{"compound": "NaCuHgSiS4", "space_group": "I-4, tetragonal", "method": "HISS", "volume [Å³ per atom]": 21.4}